1. Ti2RhS4 in #12, (001) surface, 10.4 Å film: LDA work function 5.13 eV
2. VMo4Ir5 in #123, (110) surface, 5.8 Å film: HSE06 work function 4.71 eV